DFT results

| formula | case | functional | remark | electromechanical coupling kt² [%] |
|---|---|---|---|---|
| wurtzite ZnO with Ca on 33.3% of the cation sites | stress-free, one quasi-random Zn32Ca16O48 cell | DFT (r2SCAN) | not checked against measurements | 22.4 |